| Compound | Theory | Hirshfeld atomic charge on rhodium in reactant 1 [e] | Reacting O-H bond distance in reactant 2 [angstrom] | Mayer bond order in reactant 2 of the O–H bond involved in the reaction | Hirshfeld charge on O in the second reactant [e] |
|---|---|---|---|---|---|
| gas-phase oxidative addition Rh(EtCp) + CH3OH → RhH(CH3O)(EtCp) | ωB97X-D3(BJ) | 0.23 | 0.96 | 0.98 | -0.26 |